{"compound": "HfZr4Se10", "space_group": "R-3m", "system": "neutral Se vacancy (site 3 of 5), 45-atom cell, from the pure elements", "method": "PET-MAD-S 1.6 (machine-learned potential)", "formation energy [eV]": 0.22}
{"compound": "orthorhombic Cs₂HgGeCl₆", "space_group": "Amm2", "system": "neutral cesium monovacancy (VCs), 30-atom cell, from the pure elements", "method": "PBEsol", "formation energy [eV]": 4.06}
{"compound": "Bi2Te2Se", "space_group": "R-3m", "system": "neutral Te vacancy, 35-atom cell, from the pure elements", "method": "SevenNet-l3i5+D3(BJ) (machine-learned potential)", "formation energy [eV]": 1.49}
{"compound": "tetragonal LaSi₂TaO₈", "space_group": "I4̄m2", "system": "neutral silicon monovacancy (VSi) (site 2 of 2), 48-atom cell, from the pure elements", "method": "vdW-DF-cx", "remark": "doubtful: it includes the strain energy of another functional's geometry", "formation energy [eV]": 8.06}
{"compound": "AuAg3", "space_group": "P-6m2", "system": "neutral Au vacancy, 36-atom cell, Ag-rich", "method": "PET-MAD-S 1.6 (machine-learned potential)", "formation energy [eV]": 0.73}
{"compound": "monoclinic BiSb₃Te₆", "space_group": "Cm", "system": "neutral antimony monovacancy (VSb) (site 1 of 3), 30-atom cell, from the pure elements", "method": "PBE+D3", "formation energy [eV]": 1.85}
{"compound": "tetragonal In₂GaAs₃", "space_group": "I4̄m2", "system": "neutral arsenic-on-gallium antisite defect (AsGa), 30-atom cell, from the pure elements", "method": "r2SCAN", "remark": "doubtful: it includes the strain energy of another functional's geometry", "formation energy [eV]": 2.08}
{"compound": "orthorhombic TiTaSi₄", "space_group": "F222", "system": "neutral titanium monovacancy (VTi), 36-atom cell, from the pure elements", "method": "PBE", "remark": "doubtful: it includes the strain energy of another functional's geometry", "formation energy [eV]": 3.78}
{"compound": "rhombohedral ordered In₀.₅Al₀.₅As₀.₅Sb₀.₅", "space_group": "R3m", "system": "neutral aluminum-on-antimony antisite defect (AlSb), 28-atom cell, from the pure elements", "method": "SevenNet-l3i5+D3(BJ) (machine-learned potential)", "formation energy [eV]": 1.83}
{"compound": "trigonal Si₃GeSn₂", "space_group": "P3m1", "system": "neutral germanium monovacancy (VGe), 24-atom cell, from the pure elements", "method": "PBEsol", "formation energy [eV]": 2.06}
{"compound": "cubic ordered Mg₀.₇₅Zn₀.₂₅O", "space_group": "Pm3̄m", "system": "neutral zinc monovacancy (VZn), 32-atom cell, from the pure elements", "method": "LDA", "remark": "doubtful: it includes the strain energy of another functional's geometry", "formation energy [eV]": 4.27}
{"compound": "tetragonal GaAl₆BP₈", "space_group": "P4̄2m", "system": "neutral phosphorus monovacancy (VP) (next to 1 B), 32-atom cell, from the pure elements", "method": "PBE", "formation energy [eV]": 3.35}